{"formula": "ScZr₂Al", "sg": "P4/mmm, #123", "xc": "r2SCAN meta-GGA", "colour CIELAB (L*)": 82, "colour CIELAB (a*)": 2, "colour CIELAB (b*)": 5, "colour CIELAB (C*)": 5}
{"formula": "KCuAlF₆", "sg": "Pnma, #62", "xc": "r2SCAN+U", "energy of formation [eV/atom]": -3.1}
{"formula": "Rh₆B₂P", "sg": "C2/m, #12", "xc": "r2SCAN meta-GGA", "elastic constant (C11) [GPa]": 293, "elastic constant (C12) [GPa]": 188, "elastic constant (C13) [GPa]": 199, "elastic constant (C22) [GPa]": 292, "elastic constant (C23) [GPa]": 215, "elastic constant (C33) [GPa]": 303}
{"formula": "Hf₃Ti₄Sn₂", "sg": "C2/m, #12", "xc": "r2SCAN meta-GGA", "nearest neighbours (Ti–Ti) [Å]": 2.87, "nearest neighbours (Hf–Sn) [Å]": 2.95, "nearest neighbours (Hf–Ti) [Å]": 2.97}
{"formula": "KLiSnBr6", "sg": "P-31c", "xc": "r2SCAN+rVV10", "volume [Å³/atom]": 32}
{"formula": "PtSc4Se2S", "sg": "P2/m", "xc": "r2SCAN meta-GGA", "energy of formation [eV/atom]": -1.7}
{"formula": "Sr3Pm2PuN6", "sg": "C2/m", "xc": "r2SCAN meta-GGA", "hole mass (at 11° from [10−1]) [m_e]": 0.55, "hole mass (at 12° from [101]) [m_e]": 1.3, "hole mass (along b) [m_e]": 1.5}
{"formula": "ordered Cs₀.₅Rb₀.₅Po₂", "sg": "P4/mmm, #123", "xc": "r2SCAN+rVV10", "permittivity at 633 nm (ε1)": -7.7, "permittivity at 633 nm (ε2)": 0.66}
{"formula": "LaZnBiO", "sg": "P4/nmm, #129", "xc": "HSE06 hybrid DFT", "calculated least direct gap [eV]": 0.56, "calculated band gap with spin-orbit coupling [eV]": 0.00}
{"formula": "KNaPuCl₆", "sg": "P3̄1c, #163", "xc": "r2SCAN+U", "sizes of spin moments (with spin-orbit coupling, Pu) [μB]": 3.68, "net spin moment (with spin-orbit coupling) [μB per formula unit]": 3.86}
{"formula": "C₁₅H₁₃ClN₂O₂", "sg": "Cc, #9", "xc": "r2SCAN+rVV10", "energy of formation [eV/atom]": -0.1}
{"formula": "Cs₃Re₄O₄(PO₄)₃", "sg": "P4̄3m, #215", "xc": "r2SCAN meta-GGA", "field gradient Vzz (Cs) [×10²¹ V/m²]": 15.5, "field gradient's asymmetry (Cs)": 0.06, "quadrupole coupling size (Cs) [MHz]": 1.29, "highest NQR line (Cs) [MHz]": 0.275, "field gradient Vzz (Re) [×10²¹ V/m²]": 10.6, "field gradient's asymmetry (Re)": 0.27}
{"formula": "SrPt₂CuSi₂", "sg": "P3̄m1, #164", "xc": "r2SCAN meta-GGA", "volume [Å³/atom]": 18}
{"formula": "YNiSn₂", "sg": "Cmcm, #63", "xc": "r2SCAN meta-GGA", "states at the Fermi level per eV per atom of its element (Y 4d)": 0.61, "states at the Fermi level per eV per atom of its element (Ni 3d)": 0.44, "states at the Fermi level per eV per atom of its element (Sn 5s)": 0.027, "states at the Fermi level per eV per atom of its element (Sn 5p)": 0.21}
{"formula": "GdOsB₄", "sg": "Pbam, #55", "xc": "r2SCAN meta-GGA", "resistivity times mean free path along worst axis [×10⁻¹⁶ Ω m²]": 38.2}
{"formula": "Sc₆CrSb₂", "sg": "P6̄2m, #189", "xc": "r2SCAN meta-GGA", "volume [Å³/atom]": 23}
{"formula": "CsRbZnSn", "sg": "P2₁/m, #11", "xc": "r2SCAN meta-GGA", "electrons per atom (filled shells, Sn 5s)": 1.7, "band centre from the valence band top (filled shells, Sn 5s) [eV]": -6.46, "electrons per atom (filled shells, Sn 5p)": 4.1, "band centre from the valence band top (filled shells, Sn 5p) [eV]": -1.09}
{"formula": "La₅Ir₂Pt₂", "sg": "Cmce, #64", "xc": "r2SCAN meta-GGA", "volume [Å³/atom]": 26}
{"formula": "Zr₃Ni₅", "sg": "Cmcm, #63", "xc": "r2SCAN meta-GGA", "absorption of a small sphere in water (400 to 700 nm) [μm²/μm³]": 13, "absorption of a small sphere in water (700 to 1350 nm) [μm²/μm³]": 3.9}
{"formula": "MgSnTe2", "sg": "P3m1", "xc": "r2SCAN+rVV10", "bulk over shear modulus": 2.72, "longitudinal sound speed [km/s]": 3.30, "transverse sound speed [km/s]": 1.64, "mean sound speed [km/s]": 1.84, "Debye temperature [K]": 169, "minimum lattice thermal conductivity [W/(m K)]": 0.35}
{"formula": "YNi₂RhGa₄", "sg": "R3̄m, #166", "xc": "r2SCAN meta-GGA", "absorption of a small sphere in water (400 to 700 nm) [μm²/μm³]": 19, "absorption of a small sphere in water (700 to 1350 nm) [μm²/μm³]": 6.2}
{"formula": "LaIrSbO", "sg": "P4/nmm, #129", "xc": "r2SCAN meta-GGA", "bulk modulus [GPa]": 94}
{"formula": "Ba2MnCmO6", "sg": "Fm-3m", "xc": "r2SCAN+U", "states at Fermi level with spin-orbit coupling [per eV per atom]": 0.27}
{"formula": "Cu₅Si (pentacopper silicide)", "sg": "P4/mmm, #123", "xc": "r2SCAN meta-GGA", "plasma frequency [eV]": 7.21, "rms Fermi velocity [×10⁵ m/s]": 9.29, "resistivity times mean free path [×10⁻¹⁶ Ω m²]": 9.13, "lowest plasma frequency [eV]": 6.35, "highest plasma frequency [eV]": 7.61, "resistivity times mean free path along best axis [×10⁻¹⁶ Ω m²]": 8.16}